Computed values

With rev-vdW-DF2, we obtain for the reaction Co(tmeda)(CH3)Cl* + H* → Co(tmeda)Cl* + CH4* on Co(0001) (tmeda: tetramethylethylenediamine) (remark: this method missed its lab check; the barrier may be far too high, as the path may not begin at the reactant's lowest pose; only an estimate, as no saddle converged; further bonds break past the saddle) an energy barrier measured from the isolated adsorbed reactants of 1.50 eV. Calculations on the reaction H2* + Cl* → HCl* + H* on Al/Cu-terminated η2-CuAl(001) (axes b < c < a) with r2SCAN+rVV10//rev-vdW-DF2 (remark: the same calculation in rev-vdW-DF2 missed its lab check) yield an energy barrier measured from the isolated adsorbed reactants of 1.82 eV. Calculations on TaBr5* + Al* → TaBr4* + AlBr* on Al3Ta(110) (Al termination, precovered with 17.2 Al per nm²) (slab area 1.4 × 10⁻¹⁴ cm² per cell) with RPBE//rev-vdW-DF2 (remark: the saddle has no imaginary mode on a rigid slab) yield an energy barrier measured from the isolated adsorbed reactants of 0.38 eV. Calculations on the reaction Ti(CH3)Cl3* + Si* → Ti(CH3)Cl2* + SiCl* on Si-terminated C54-TiSi2(111) precovered with 8.8 Si per nm² (slab area 1.36 × 10⁻¹⁴ cm² per cell) with rev-vdW-DF2 (remark: this method missed its lab check on clean surfaces' barriers; the barrier may be too low, as DFT didn't follow the whole path; DFT didn't follow the whole path) yield an energy barrier measured from the isolated adsorbed reactants of 0.31 eV. With RPBE//rev-vdW-DF2, we obtain for the reaction of adsorbed cyclo[CH(O)CHCHCHCHCH] with adsorbed O to adsorbed cyclo[CCHCHCH(O)CHCH] and OH on Ir(100) (remark: the barrier may be too low, as DFT didn't follow the whole path; a lower minimum lies just before the saddle) an energy barrier measured from the isolated adsorbed reactants of 1.32 eV. Calculations on Rh(CH2CHCH2)(CO)2* + H* → Rh(CO)2* + CH3CHCH2* on Rh(111) (9.9 H/nm² precoverage) (slab area 1.01 × 10⁻¹⁴ cm² per cell) with optB88-vdW//rev-vdW-DF2 (remark: the same calculation in rev-vdW-DF2 missed its lab check on clean surfaces' barriers; the saddle has no imaginary mode on a rigid slab; the barrier may be too low, as DFT didn't follow the whole path; DFT didn't follow the whole path; the saddle is mainly another motion than the bond's breaking) yield an energy barrier measured from the isolated adsorbed reactants of 1.41 eV. Calculations on the reaction HfCp(NH)* + H* → Hf(NH)* + CpH* on Hf/N-terminated HfN(100) with optB88-vdW//rev-vdW-DF2 (remark: the same calculation in rev-vdW-DF2 missed its lab check; the saddle is only one stage's, and another may be higher; DFT didn't follow the whole path) yield an energy barrier measured from the isolated adsorbed reactants of 1.88 eV. Calculations on the reaction Mo(CH2CHCH2)Cp(CO)2* + O* → MoCp(CO)2* + CH2CH(CH2)O* on Mo(111) with RPBE//rev-vdW-DF2 (remark: a lower path, on which other bonds change too, may exist; the barrier may be far too high, as the path may not begin at the reactant's lowest pose; only an estimate, as no saddle converged) yield an energy barrier measured from the isolated adsorbed reactants of 1.12 eV.